Calculated properties

CaMgTl$_2$Br$_6$ (space group R$\bar{3}$, no. 148) / MACE-MPA-0 (machine-learned potential) / enthalpy of formation -1.54 eV/atom